[r2SCAN+rVV10//rev-vdW-DF2] CH3CH2OH* → CH2CH2OH* + H* on W(110) (remark: the same calculation in rev-vdW-DF2 missed its lab check): activation barrier from the adsorbed reactant = 0.62 eV, energy of the transition state relative to the gas-phase reactant = -0.52 eV
[RPBE//rev-vdW-DF2] SiH2F(a) → SiH2(a) + F(a) on the Si-terminated (111) face of NiSi2: activation barrier from the adsorbed reactant = 0.91 eV
[r2SCAN] WO3 (P21/c), interstitial Zn: distance from the Zn atom to its nearest neighbour, O (charge +2) = 2.05 Å
[HSE06 (relaxed in HSE06)] interstitial O in amorphous In-Ga-O with an In/Ga atomic ratio of 3/1, at a site where it rests at charge 0 as a peroxide ion, with O bonded to In at 2.16 Å, In at 2.25 Å, In at 2.45 Å, and O bonded to Ga at 2.01 Å, In at 2.10 Å (remark: a learned potential made the glass; not checked against measurements, and a related check on crystals missed; one site in one model): transition level above valence band (0/-2) = 1.81 eV
[PBEsol] periodic (111) heterostructure of alternating SrTiO3 and SrHfO3 perovskite layers, 2 and 2 cation planes in turn, stress-free, space group Pc, pseudocubic axes a ≤ b ≤ c, single domain at 0 K and fixed strain (remark: the same calculation in r2SCAN+rVV10 missed its lab check; omits the quantum motion that keeps real SrTiO3 non-polar): mean static permittivity = 117, static permittivity normal to the layers = 70.2, static permittivity along a = 110, static permittivity along b = 120, static permittivity along c = 120
[r2SCAN + T-matrix and Boltzmann transport] rutile GeO2 (P42/mnm), In on Ge's site, charge -1, no free-carrier scattering, 1e20 defects/cm³, averaged over directions (remark: this method missed its lab check on dopants that give free carriers; the defect's scattering is probably a little low): reduction of the lattice thermal conductivity at 300 K = 22 %, added thermal resistivity at 300 K = 5.2 m K/kW
[r2SCAN] amorphous phase of In-Ga-Zn-O with 2:1:1 cation stoichiometry, O atom (bonded to 1 Ga and 3 Zn; 3.33 Å from the defect) at an O vacancy holding two H (charge +2; as one H on metal and a hydroxyl; the missing O was bonded to 2 Ga and 1 Zn; nearest metals Ga at 1.8 Å, Ga at 1.9 Å, Zn at 2.1 Å, Ga at 2.5 Å and Ga at 3.7 Å) (remark: such values missed their lab check; a learned potential made the glass): quadrupole coupling C_Q of ¹⁷O = 2.63 MHz, field-gradient asymmetry η = 0.64
[r2SCAN+rVV10] bare Ru(0001) slab, reaction Ru(dmbd)(CO)3 → C9H9O3Ru* + H* (by C-H scission; Ru(dmbd)(CO)3 = tricarbonyl(2,3-dimethylbutadiene)ruthenium), 1.01 nm² supercell: Bader charge of the reacting C atom at the transition state = -0.37 e, Bader charge of the reacting H atom at the transition state = -0.04 e
[r2SCAN ΔSCF on r2SCAN+rVV10 geometries] hydroxylated anatase TiO2(001) surface (4.7 terminal OH/nm²), S atom (in C2H5S; bonded to C, and to Ti of the surface; accepting an H bond from O) of the adsorbed product of the step OH* + EtSH → SEt* + H2O, surface coverage 0.78 nm⁻² (remark: not checked against measurements; the real surface's full reconstruction is left out; the product may have lower forms): core-level S 2p3/2 binding-energy shift (relative to S bonded to H and C in gaseous EtSH) = -2.12 eV, initial-state part of the S 2p3/2 shift (relative to S bonded to H and C in gaseous EtSH) = 0.29 eV, final-state (screening) part of the S 2p3/2 shift (relative to S bonded to H and C in gaseous EtSH) = -2.41 eV
[r2SCAN] ditantalum carbide (Ta2C) (P-3m1), Ru diffusion via vacancies, replacing tantalum, with a tantalum-site vacancy as its partner (remark: not checked against measurements; a structure wasn't relaxed in its final electronic state): solute-vacancy binding energy (positive if they attract) = 0.50 eV
[LC-ωPBE] a Si dangling bond (backed by three O) near the interface of SiO2 on Si0.75Ge0.25(001) strained to Si, 3.6 Å into the amorphous SiO2 from interface 2, total charge 0, reaction: Si• + H2 → Si-H + H (remark: one path at one site in one model; the same calculation in HSE06 missed its lab check): energy of the initial state relative to the neutral dangling bond alone and H2 in the gas = 0.02 eV, energy of the transition state relative to the neutral dangling bond alone and H2 in the gas = 0.56 eV, reaction energy from separated reactants to separated products = 0.26 eV
[ωB97M-V//r2SCAN+rVV10] OH adsorbed on amorphous SiO2 functionalized with Si-CH3 groups at 4.1 per nm², adsorbed without dissociation, 0.69/nm² (remark: not checked against measurements; one small patch, and a learned potential made the glass; at best metastable, as a reacted form is lower in r2SCAN+rVV10; a bond of the surface opens): adsorption energy (negative if bound) = -1.31 eV
[LAK ΔSCF on r2SCAN geometries] TiN(001)/m-HfO2(010)/TiN(001) (+3.7 O/nm²), O atom (bonded to 1 Ti at 1.93 Å and 2 Hf at 2.13 to 2.25 Å; 3.1 Å from the defect's centre; 2.1 Å into the monoclinic HfO2(010) from the electrode's outer plane) at O on N's site (in the electrode's outer plane) in a stack (remark: atoms' shifts narrowly missed their lab check; one small model of the interface; the oxide's binding energies are probably too high): core-level O 1s binding energy (from the Fermi level, calibrated to one measured line) = 530.40 eV
[r2SCAN with HSE06 band edges] sapphire (aluminum(III) oxide), N dopant on an O site, using elemental reference phases for the atomic chemical potentials (remark: not checked against measurements): formation energy with Fermi level in mid gap = 4.69 eV, most stable charge with Fermi level in mid gap = -1 e
[r2SCAN on r2SCAN+rVV10 geometries] amorphous HfO2 with 6.7 OH per nm², surface Hf atom (bonded to 6 O, and to O of the adsorbate; 3.2 Å below the adsorbate-free surface's top heavy atom) beside intact adsorbed tBuCOOH, coverage 0.84 per nm² (remark: one small patch, and a learned potential made the glass; at best metastable, as a reacted form is lower): Bader charge of Hf (ground state) = 2.65 e, Bader charge of Hf (with the core hole, counting its charge) = 2.80 e
[rev-vdW-DF2//r2SCAN+rVV10] hydrogen-terminated Al0.25Ga0.75N(000-1) surface, reaction Mg(C5H5)2(g) + H* → MgC5H5* + C5H6(g) (exchange with a surface group; the molecule's C atom bonds to the surface group's H atom, and the rest of the molecule stays on the surface) at a surface N atom, 3/4 ML H, 1.04 nm² supercell (remark: not checked against measurements; includes a rearrangement after desorption; one random arrangement of the alloy): desorption energy of the gaseous product = -0.41 eV
[LAK ΔSCF on r2SCAN geometries] amorphous gallium-zinc oxide (1:2 Ga:Zn), Zn atom (neighbours O at 1.91, 1.93 and 2.03 Å; H at 1.60 Å; nearest metal Zn at 2.61 Å; 1.6 Å from the defect) at interstitial H (charge -1; as H on metal; nearest metals Zn at 1.6 Å, Zn at 1.6 Å, Zn at 2.6 Å, Zn at 2.8 Å and Zn at 3.5 Å) (remark: not checked against measurements; a learned potential made the glass; usually not the lowest form at this charge; includes a lasting rearrangement of the glass; without the cell's charged background, about 0.2 eV higher per unit of positive charge): core-level Zn 2p binding-energy shift (relative to its element's mean in the defect-free film) = -0.10 eV
[BEEF-vdW on rescaled rev-vdW-DF2 geometries] Sn in place of one Rh atom 0.5 Å below the Si-terminated MnP-type RhSi(011) surface, axes b < a < c, Sn relaxes off the site (remark: the same calculation in rev-vdW-DF2 missed its lab check on pure metals; reference state: a whole plane shifted sideways, so it may depend on the slab's size): segregation energy (from the like site 3.3 Å deep, negative if this site is favored) = -1.70 eV
[HSE06] InPtLi2 (F-43m) (remark: not checked against measurements): product ρλ of resistivity and mean free path (constant mean free path) = 9.31 ×10⁻¹⁶ Ω m²
[HSE06+D3(BJ)//r2SCAN+rVV10] H monomer on bare GaN(10-10) (remark: not checked against measurements): adsorption energy from the free atom (negative if bound) = -2.928 eV
[r2SCAN+rVV10] bare Mo(110), reaction Mo(CO)6 → Mo(CO)5* + CO* at a full inhibitor layer of butanoic acid (bound by nPrCOOH → C4H7O* + O* + ½ H2; 3.9 per nm²), less one molecule per cell,, 1.54 nm² cell (remark: not checked against measurements): reaction energy (from the separated reactants to the adsorbed products) = -1.44 eV
[r2SCAN] zb-AlN:Mg,Zr with Mg on 25% and Zr on 25% of cation sites, fully relaxed, single Al24Mg12Zr12N48 SQS (remark: not checked against measurements): lattice constant a = 4.609 Å
[scalar-relativistic LDA] free pair of neutral copper and platinum atoms, zero of energy at infinitely separated atoms, lowest electronic state obtained (remark: not checked against measurements): interaction energy (0.35 Å apart) = 7903.9 eV, interaction energy (0.4 Å apart) = 5361.4 eV, interaction energy (0.45 Å apart) = 3767.0 eV, interaction energy (0.5 Å apart) = 2708.6 eV, interaction energy (0.6 Å apart) = 1426.5 eV, interaction energy (0.7 Å apart) = 774.5 eV
[LDA + Kubo-Greenwood on PBEsol geometries] iridium (Ir) (Fm-3m), N atoms dispersed at random in the lattice interstices, N_defects/N_sites = 2.9/100, static ions, directional average (remark: not checked against measurements): residual resistivity = 12.5 μΩ cm, residual resistivity per defect concentration = 4.3 μΩ cm per % of sites